[r2SCAN] RbScTe2 (#166), [1-100] axis strained uniaxially by -1% (remark: without LO-TO splitting): highest zone-center phonon = 237 cm-1